First-principles data

Co$_{3}$NaO$_{6}$ (C2/m) | r²SCAN+U+rVV10 | formation energy: -1.18 eV/atom